ZnCd2SeTe2 in P3m1, trigonal by PBEsol (remark: doubtful: the gap is so narrow that the bands may be inverted) → conduction-band effective mass 0.06 m₀